crystal & symmetry & method & shear modulus (VRH average) [GPa] & Young's modulus (Voigt–Reuss–Hill average) [GPa] & c11 [GPa] & c12 [GPa] & c13 [GPa] & c33 [GPa] & expt. \\
\hline
wurtzite InP & P6_3mc, No. 186 & GFN1-xTB (tight binding) & 25.49 & 67.94 & 103.3 & 51.99 & 43.19 & 126.6 & InP (F-43m): shear modulus = 33 GPa, Young's modulus = 86 GPa \\